SrNbSbO₆ [P312] by PET-OMat-S+D3(BJ) (machine-learned potential) (remark: doubtful: the cell and its end members may not have kept one structure) -> energy of mixing from SrSb2O6 and SrNb2O6 in the P-31m structure 40.06 meV/atom